Relaxed structures from a DFT study of interstitial H at the 90° Shockley partial in Si (Fd-3m)

They can include metastable forms and reference structures, such as a clean host or a free molecule. Learned potentials proposed many of the starting structures, and made any amorphous part.

The defect in the dipole's cell (HSi576, charge -1), relaxed in r2SCAN:
577
Lattice="18.8433 -18.9121 -0.0004 21.0148 18.9121 -0.0003 0 0 15.3992" pbc="T T T"
Si 16.448 -13.006 0.034
Si 23.084 -12.988 0.043
Si 18.663 -12.21 0.033
Si 25.254 -12.15 0.041
Si 11.923 -9.872 0.022
Si 25.227 -9.815 0
Si 7.474 -6.659 0.041
Si 9.706 -5.795 0.039
Si 31.812 -2.876 0.006
Si 30.686 5.805 -0.001
Si 32.931 6.635 0.026
Si 26.249 9.055 0.001
Si 28.489 9.854 0.021
Si 15.171 12.18 0.02
Si 21.76 12.205 0.024
Si 17.363 12.967 0.008
Si 23.974 12.995 0.037
Si 17.292 15.307 0.026
Si 21.009 -16.153 0.085
Si 16.54 -15.365 0.071
Si 9.698 -3.377 0.062
Si 5.077 -2.749 0.095
Si 38.038 -0.401 0.11
Si 35.811 0.386 0.107
Si 35.344 2.722 0.069
Si 8.645 2.9 0.128
Si 4.341 3.57 0.093
Si 23.882 15.355 0.072
Si 19.454 16.147 0.058
Si 4.751 -0.392 0.245
Si 2.498 0.402 0.166
Si 9.094 0.622 0.525
Si 11.359 0.63 1.426
Si 15.734 -0.4 1.703
Si 19.885 -3.553 1.848
Si 13.146 -3.481 1.825
Si 15.444 -2.747 1.828
Si 22.351 -0.387 1.811
Si 28.814 -0.409 1.789
Si 17.992 0.391 1.777
Si 24.589 0.411 1.794
Si 18.273 2.74 1.83
Si 11.772 2.913 1.788
Si 20.508 3.544 1.849
Si 13.986 3.598 1.811
Si 15.265 -12.275 1.948
Si 15.265 -9.887 1.92
Si 21.948 -9.84 1.923
Si 28.522 -9.786 1.877
Si 17.501 -9.085 1.915
Si 10.807 -9.039 1.946
Si 24.144 -9.024 1.919
Si 30.745 -6.777 1.88
Si 17.543 -6.715 1.88
Si 24.17 -6.676 1.89
Si 13.081 -5.863 1.876
Si 19.777 -5.915 1.88
Si 26.376 -5.888 1.875
Si 32.912 -5.927 1.937
Si 26.46 -3.539 1.859
Si 28.674 -2.787 1.866
Si 22.118 -2.742 1.851
Si 24.935 2.753 1.862
Si 27.232 3.494 1.869
Si 14.048 5.938 1.85
Si 20.623 5.903 1.878
Si 27.314 5.869 1.901
Si 29.578 6.622 1.94
Si 16.255 6.704 1.87
Si 22.856 6.697 1.89
Si 9.685 6.809 1.867
Si 16.279 9.048 1.902
Si 29.6 9.026 1.946
Si 22.896 9.059 1.918
Si 11.908 9.819 1.877
Si 18.48 9.843 1.913
Si 25.127 9.846 1.93
Si 18.451 12.195 1.943
Si 17.695 -16.153 1.995
Si 19.891 -15.353 2.001
Si 19.785 -12.997 1.961
Si 21.983 -12.196 1.961
Si 10.825 -6.632 1.952
Si 6.321 -5.889 1.972
Si 32.87 -3.575 1.971
Si 6.253 -3.517 2.007
Si 35.071 -2.857 1.972
Si 8.472 -2.651 2.022
Si 34.837 -0.534 2.018
H 33.369 -0.237 1.971
Si 31.067 0.299 2.024
Si 31.694 2.608 1.956
Si 5.441 2.77 2.028
Si 34.047 3.361 1.97
Si 7.567 3.666 2.039
Si 34.039 5.783 1.953
Si 7.508 5.999 1.971
Si 25.109 12.215 1.958
Si 20.648 12.993 1.954
Si 20.552 15.348 1.987
Si 22.746 16.147 2.004
Si 1.433 -0.404 2.085
Si 39.043 0.401 2.063
Si 5.819 0.423 2.193
Si 8.095 -0.312 2.382
Si 12.371 -0.306 3.423
Si 14.662 0.403 3.603
Si 12.025 -2.65 3.741
Si 19.055 -0.405 3.718
Si 21.299 0.406 3.745
Si 27.766 0.362 3.702
Si 14.989 2.748 3.729
Si 10.77 3.764 3.738
Si 18.626 -9.858 3.844
Si 25.223 -9.82 3.847
Si 14.156 -9.069 3.84
Si 20.841 -9.059 3.842
Si 27.419 -9.042 3.805
Si 14.191 -6.684 3.805
Si 20.871 -6.701 3.81
Si 27.42 -6.722 3.796
Si 29.638 -6.045 3.79
Si 16.444 -5.914 3.8
Si 23.083 -5.895 3.81
Si 29.645 -3.74 3.775
Si 16.544 -3.549 3.761
Si 23.177 -3.542 3.782
Si 18.803 -2.759 3.771
Si 25.392 -2.75 3.778
Si 25.559 -0.395 3.75
Si 28.295 2.682 3.826
Si 21.586 2.756 3.778
Si 17.211 3.536 3.758
Si 23.844 3.551 3.791
Si 17.318 5.893 3.791
Si 23.957 5.912 3.817
Si 10.777 6.069 3.78
Si 12.996 6.745 3.781
Si 19.534 6.691 3.806
Si 26.21 6.682 3.831
Si 19.572 9.049 3.835
Si 13 9.065 3.802
Si 15.193 9.849 3.824
Si 21.787 9.844 3.847
Si 21.011 -16.155 3.932
Si 16.522 -15.375 3.899
Si 16.436 -13.015 3.874
Si 23.082 -12.991 3.891
Si 18.654 -12.218 3.876
Si 25.253 -12.154 3.889
Si 11.919 -9.877 3.865
Si 7.475 -6.66 3.891
Si 9.706 -5.795 3.889
Si 9.7 -3.378 3.911
Si 31.77 -2.858 3.929
Si 5.078 -2.75 3.943
Si 35.317 2.714 3.896
Si 30.638 3.393 3.913
Si 4.342 3.569 3.942
Si 30.677 5.799 3.891
Si 32.923 6.628 3.876
Si 26.248 9.059 3.855
Si 28.49 9.853 3.874
Si 15.162 12.188 3.853
Si 21.761 12.203 3.875
Si 17.354 12.973 3.88
Si 23.976 12.993 3.888
Si 17.275 15.315 3.925
Si 23.884 15.353 3.922
Si 19.439 16.149 3.918
Si 37.952 -0.406 3.981
Si 2.506 0.402 4.011
Si 35.679 0.365 4.005
Si 8.646 2.9 3.977
Si 4.757 -0.393 4.092
Si 31.172 -0.609 4.267
Si 9.096 0.622 4.374
Si 11.359 0.631 5.276
Si 28.993 -0.633 5.395
Si 15.733 -0.4 5.558
Si 17.991 0.39 5.637
Si 11.771 2.914 5.638
Si 28.518 -9.788 5.728
Si 30.733 -6.776 5.724
Si 17.552 -6.701 5.731
Si 24.154 -6.7 5.738
Si 13.082 -5.864 5.726
Si 19.784 -5.907 5.732
Si 26.358 -5.932 5.721
Si 26.41 -3.599 5.702
Si 13.147 -3.481 5.675
Si 19.889 -3.548 5.703
Si 28.621 -2.92 5.684
Si 15.445 -2.748 5.68
Si 22.122 -2.741 5.71
Si 22.346 -0.387 5.687
Si 24.578 0.416 5.693
Si 18.272 2.74 5.683
Si 24.927 2.759 5.726
Si 20.508 3.544 5.706
Si 13.984 3.599 5.662
Si 14.047 5.938 5.702
Si 20.623 5.903 5.731
Si 16.252 6.706 5.716
Si 22.855 6.697 5.746
Si 9.684 6.808 5.717
Si 16.277 9.051 5.745
Si 11.901 9.82 5.725
Si 17.684 -16.153 5.831
Si 19.883 -15.356 5.842
Si 13.081 -13.035 5.803
Si 19.779 -13.001 5.807
Si 15.308 -12.224 5.796
Si 21.977 -12.203 5.808
Si 15.287 -9.852 5.769
Si 21.94 -9.849 5.771
Si 17.518 -9.065 5.765
Si 10.81 -9.04 5.795
Si 24.135 -9.041 5.768
Si 10.827 -6.633 5.801
Si 32.914 -5.971 5.789
Si 6.322 -5.889 5.822
Si 32.856 -3.638 5.836
Si 34.995 -2.773 5.836
Si 31.931 2.666 5.83
Si 27.22 3.511 5.751
Si 34.165 3.504 5.822
Si 27.311 5.881 5.765
Si 7.507 5.998 5.821
Si 29.574 6.636 5.81
Si 29.6 9.035 5.804
Si 22.896 9.059 5.77
Si 18.48 9.84 5.764
Si 25.128 9.845 5.785
Si 18.452 12.189 5.798
Si 25.111 12.215 5.809
Si 20.647 12.995 5.802
Si 20.555 15.351 5.836
Si 6.254 -3.517 5.856
Si 8.473 -2.651 5.871
Si 1.432 -0.403 5.918
Si 34.598 -0.429 5.946
Si 39.041 0.403 5.889
Si 5.442 2.77 5.877
Si 7.567 3.667 5.889
Si 22.748 16.148 5.85
Si 5.823 0.424 6.04
Si 32.298 0.321 6.082
Si 8.097 -0.312 6.231
Si 12.368 -0.306 7.273
Si 28.064 0.296 7.425
Si 25.754 -0.394 7.539
Si 14.657 0.404 7.454
Si 29.644 -6.041 7.646
Si 29.649 -3.737 7.627
Si 16.546 -3.545 7.613
Si 23.202 -3.529 7.635
Si 18.806 -2.756 7.625
Si 12.025 -2.651 7.591
Si 25.424 -2.738 7.626
Si 19.058 -0.403 7.579
Si 21.306 0.405 7.616
Si 14.986 2.749 7.58
Si 28.387 2.653 7.632
Si 21.588 2.755 7.634
Si 17.207 3.538 7.606
Si 10.769 3.764 7.589
Si 17.315 5.895 7.638
Si 10.775 6.07 7.631
Si 12.993 6.749 7.631
Si 16.454 -12.996 7.726
Si 23.082 -12.99 7.74
Si 18.669 -12.206 7.727
Si 25.253 -12.153 7.739
Si 11.927 -9.86 7.719
Si 18.636 -9.846 7.695
Si 25.224 -9.819 7.698
Si 14.165 -9.057 7.691
Si 20.85 -9.05 7.693
Si 27.42 -9.04 7.658
Si 7.475 -6.657 7.743
Si 14.195 -6.676 7.656
Si 20.883 -6.691 7.661
Si 27.424 -6.719 7.65
Si 16.448 -5.909 7.651
Si 23.097 -5.886 7.661
Si 9.707 -5.795 7.738
Si 30.723 3.379 7.743
Si 23.847 3.55 7.655
Si 30.71 5.793 7.731
Si 23.958 5.911 7.673
Si 19.532 6.692 7.656
Si 26.211 6.681 7.694
Si 32.946 6.653 7.729
Si 19.571 9.047 7.685
Si 12.997 9.071 7.653
Si 26.249 9.059 7.711
Si 15.198 9.836 7.674
Si 21.785 9.847 7.696
Si 28.489 9.859 7.729
Si 15.171 12.169 7.705
Si 21.761 12.206 7.723
Si 17.349 12.993 7.717
Si 23.975 12.997 7.736
Si 21.007 -16.153 7.776
Si 16.555 -15.356 7.754
Si 9.7 -3.378 7.761
Si 31.787 -2.881 7.779
Si 5.079 -2.748 7.791
Si 37.976 -0.398 7.807
Si 2.506 0.404 7.848
Si 35.724 0.397 7.821
Si 35.359 2.75 7.754
Si 8.644 2.901 7.827
Si 4.339 3.569 7.788
Si 17.261 15.345 7.751
Si 23.886 15.356 7.769
Si 19.437 16.154 7.759
Si 4.757 -0.391 7.934
Si 31.354 -0.596 8.128
Si 9.094 0.623 8.224
Si 11.357 0.631 9.126
Si 29.151 -0.585 9.298
Si 15.727 -0.399 9.408
Si 13.146 -3.479 9.526
Si 28.679 -2.871 9.543
Si 15.443 -2.746 9.53
Si 22.436 -0.388 9.515
Si 17.982 0.394 9.486
Si 24.717 0.393 9.508
Si 18.267 2.743 9.532
Si 11.77 2.914 9.488
Si 13.982 3.601 9.512
Si 15.322 -12.212 9.648
Si 15.296 -9.842 9.62
Si 21.95 -9.839 9.623
Si 28.519 -9.786 9.58
Si 17.526 -9.056 9.616
Si 10.813 -9.034 9.647
Si 24.146 -9.027 9.619
Si 30.737 -6.768 9.584
Si 17.56 -6.694 9.581
Si 24.173 -6.681 9.589
Si 32.927 -5.983 9.636
Si 13.083 -5.861 9.577
Si 19.793 -5.9 9.582
Si 26.379 -5.901 9.575
Si 26.456 -3.559 9.557
Si 19.903 -3.541 9.552
Si 22.142 -2.735 9.559
Si 24.974 2.743 9.561
Si 20.502 3.546 9.554
Si 27.281 3.46 9.579
Si 27.337 5.847 9.603
Si 14.045 5.941 9.552
Si 20.62 5.903 9.579
Si 29.593 6.625 9.649
Si 16.253 6.702 9.567
Si 22.851 6.701 9.594
Si 9.683 6.809 9.569
Si 16.28 9.044 9.595
Si 29.606 9.03 9.649
Si 22.894 9.063 9.619
Si 11.901 9.826 9.579
Si 18.478 9.846 9.609
Si 25.124 9.852 9.632
Si 18.45 12.199 9.636
Si 20.647 12.997 9.649
Si 17.704 -16.144 9.685
Si 19.897 -15.348 9.695
Si 13.098 -13.021 9.656
Si 19.789 -12.992 9.659
Si 21.986 -12.194 9.66
Si 10.827 -6.629 9.652
Si 6.32 -5.883 9.67
Si 32.88 -3.657 9.68
Si 6.254 -3.512 9.705
Si 35.013 -2.766 9.679
Si 8.473 -2.651 9.721
Si 39.065 0.411 9.721
Si 31.974 2.656 9.682
Si 5.437 2.771 9.726
Si 34.19 3.521 9.675
Si 7.564 3.667 9.739
Si 7.505 5.999 9.672
Si 25.109 12.22 9.658
Si 20.554 15.352 9.678
Si 22.748 16.15 9.696
Si 1.446 -0.4 9.759
Si 34.713 -0.407 9.773
Si 32.462 0.326 9.923
Si 5.819 0.424 9.888
Si 8.094 -0.311 10.08
Si 12.364 -0.306 11.124
Si 14.653 0.404 11.304
Si 12.023 -2.65 11.442
Si 19.075 -0.402 11.409
Si 25.827 -0.377 11.424
Si 28.196 0.263 11.413
Si 21.333 0.402 11.428
Si 14.985 2.749 11.429
Si 10.768 3.764 11.439
Si 18.642 -9.84 11.546
Si 25.23 -9.812 11.549
Si 14.169 -9.054 11.542
Si 20.856 -9.044 11.543
Si 27.425 -9.027 11.509
Si 14.197 -6.673 11.506
Si 20.891 -6.685 11.511
Si 27.435 -6.703 11.503
Si 29.652 -6.008 11.504
Si 16.451 -5.906 11.501
Si 23.107 -5.876 11.511
Si 29.682 -3.697 11.498
Si 16.549 -3.543 11.461
Si 23.223 -3.52 11.485
Si 18.81 -2.754 11.469
Si 25.447 -2.715 11.48
Si 28.41 2.637 11.501
Si 21.597 2.754 11.47
Si 17.206 3.54 11.458
Si 23.857 3.544 11.479
Si 17.314 5.897 11.492
Si 23.961 5.907 11.509
Si 10.774 6.07 11.481
Si 19.531 6.693 11.504
Si 26.215 6.676 11.519
Si 12.992 6.751 11.483
Si 19.571 9.048 11.529
Si 12.996 9.074 11.506
Si 26.25 9.056 11.548
Si 15.201 9.829 11.525
Si 21.784 9.848 11.545
Si 21.008 -16.15 11.633
Si 16.568 -15.349 11.607
Si 16.463 -12.989 11.579
Si 23.084 -12.986 11.592
Si 18.676 -12.2 11.579
Si 25.256 -12.147 11.591
Si 11.931 -9.857 11.57
Si 7.474 -6.655 11.589
Si 9.706 -5.794 11.589
Si 9.698 -3.377 11.612
Si 31.833 -2.863 11.608
Si 5.079 -2.747 11.641
Si 38.034 -0.394 11.65
Si 35.377 2.756 11.606
Si 30.739 3.377 11.582
Si 4.34 3.572 11.642
Si 30.721 5.791 11.575
Si 32.953 6.657 11.579
Si 28.488 9.862 11.569
Si 15.179 12.157 11.553
Si 21.761 12.207 11.571
Si 17.355 12.988 11.564
Si 23.974 12.998 11.585
Si 17.271 15.338 11.593
Si 23.885 15.357 11.617
Si 19.446 16.153 11.607
Si 2.507 0.406 11.699
Si 35.811 0.41 11.654
Si 8.642 2.901 11.677
Si 4.757 -0.39 11.786
Si 31.458 -0.562 11.859
Si 9.089 0.622 12.075
Si 11.354 0.63 12.977
Si 15.734 -0.4 13.25
Si 17.993 0.392 13.322
Si 24.663 0.403 13.325
Si 11.769 2.913 13.338
Si 28.519 -9.783 13.43
Si 30.734 -6.755 13.44
Si 17.56 -6.694 13.431
Si 24.177 -6.676 13.44
Si 13.082 -5.863 13.427
Si 19.792 -5.9 13.43
Si 26.383 -5.888 13.427
Si 13.146 -3.48 13.375
Si 19.902 -3.542 13.398
Si 26.47 -3.544 13.41
Si 28.693 -2.845 13.423
Si 15.444 -2.747 13.378
Si 22.139 -2.735 13.402
Si 29.298 -0.575 13.393
Si 22.405 -0.385 13.353
Si 18.274 2.741 13.378
Si 24.952 2.75 13.4
Si 20.51 3.545 13.396
Si 27.244 3.489 13.397
Si 13.982 3.599 13.361
Si 14.046 5.938 13.4
Si 20.623 5.904 13.425
Si 27.322 5.865 13.439
Si 16.252 6.706 13.421
Si 22.856 6.697 13.437
Si 9.684 6.811 13.419
Si 11.9 9.835 13.431
Si 17.695 -16.147 13.547
Si 13.102 -13.018 13.508
Si 19.787 -12.993 13.513
Si 15.324 -12.21 13.5
Si 21.984 -12.193 13.512
Si 15.297 -9.842 13.471
Si 21.951 -9.837 13.474
Si 17.526 -9.056 13.466
Si 10.811 -9.038 13.497
Si 24.147 -9.022 13.47
Si 10.826 -6.631 13.503
Si 32.934 -5.995 13.481
Si 6.32 -5.888 13.521
Si 32.893 -3.677 13.508
Si 35.025 -2.785 13.522
Si 31.986 2.677 13.518
Si 34.2 3.527 13.527
Si 7.507 6 13.522
Si 29.578 6.64 13.476
Si 29.6 9.038 13.49
Si 16.278 9.051 13.454
Si 22.896 9.059 13.466
Si 18.481 9.838 13.457
Si 25.127 9.845 13.478
Si 18.456 12.186 13.48
Si 25.109 12.216 13.506
Si 20.65 12.995 13.499
Si 20.56 15.35 13.527
Si 22.753 16.149 13.547
Si 19.891 -15.349 13.553
Si 6.251 -3.515 13.557
Si 8.47 -2.651 13.572
Si 1.455 -0.399 13.618
Si 34.803 -0.422 13.581
Si 32.613 0.378 13.62
Si 39.079 0.411 13.583
Si 5.439 2.771 13.578
Si 7.566 3.668 13.59
Si 5.812 0.423 13.743
Si 8.09 -0.312 13.933
Si 12.37 -0.306 14.971
Si 31.291 -0.613 15.223
Si 27.946 0.331 15.16
Si 14.661 0.403 15.15
Si 16.445 -5.912 15.35
Si 16.546 -3.547 15.309
Si 23.203 -3.528 15.334
Si 18.805 -2.757 15.316
Si 12.024 -2.65 15.291
Si 25.422 -2.726 15.327
Si 19.062 -0.404 15.256
Si 25.679 -0.376 15.27
Si 21.31 0.404 15.272
Si 14.989 2.748 15.277
Si 28.325 2.673 15.326
Si 21.591 2.755 15.321
Si 17.211 3.537 15.305
Si 23.851 3.546 15.329
Si 10.769 3.764 15.288
Si 17.317 5.894 15.341
Si 10.776 6.07 15.33
Si 12.995 6.748 15.329
Si 13 9.069 15.35
Si 18.633 -9.85 15.397
Si 14.159 -9.065 15.392
Si 20.848 -9.051 15.394
Si 27.421 -9.032 15.358
Si 14.193 -6.681 15.357
Si 20.882 -6.693 15.361
Si 27.426 -6.71 15.353
Si 29.64 -6.019 15.369
Si 23.096 -5.883 15.36
Si 29.663 -3.709 15.364
Si 30.654 3.402 15.379
Si 23.959 5.908 15.36
Si 19.534 6.692 15.354
Si 26.213 6.676 15.371
Si 19.571 9.05 15.382
Si 15.197 9.844 15.384
Si 21.786 9.845 15.394
